Zr4InC2Sb in P-6m2, 121Sb nuclear gamma resonance (NGR) spectrum | r2SCAN | isomer shift against InSb (Sb): 0.05 mm/s | quadrupole coupling (Sb): 10.24 mm/s | field gradient Vzz (Sb): -23.4 ×10²¹ V/m² | field gradient's asymmetry (Sb): 0.00
La2SbSe5 in Pbam, 121Sb nuclear gamma resonance (NGR) spectrum | r²SCAN+rVV10 | isomer shift against InSb (Sb): -4.79 mm/s | quadrupole coupling (Sb): 0.97 mm/s | field gradient Vzz (Sb): -2.21 ×10²¹ V/m² | field gradient's asymmetry (Sb): 0.63
Ge3SbTe6 in P21/m, 121Sb nuclear gamma resonance (NGR) spectrum | r²SCAN+rVV10 | isomer shift against InSb (Sb): -4.53 mm/s | quadrupole coupling (Sb): 3.64 mm/s | field gradient Vzz (Sb): -8.29 ×10²¹ V/m² | field gradient's asymmetry (Sb): 0.61
LaPd4Sb in Cmmm, 121Sb nuclear gamma resonance (NGR) spectrum | r2SCAN | isomer shift against InSb (Sb): 2.58 mm/s | quadrupole coupling (Sb): 2.34 mm/s | field gradient Vzz (Sb): -5.33 ×10²¹ V/m² | field gradient's asymmetry (Sb): 0.65